Calculated properties

r²SCAN+D3(BJ) run on monofluorosilane in P2₁/c, +1.5% shear strain between [001] and [010] finished: ΔE vs. the undeformed cell = 0.030 meV per atom, tangential stress = 0.055 GPa
MACE-MPA-0+D3(BJ) (machine-learned potential) run on CdBi2S4 in R-3m, +0.75% uniaxial strain along [1-100] finished: ΔE vs. the undeformed cell = 0.278 meV per atom, applied uniaxial stress (σ > 0 for tension) = 0.487 GPa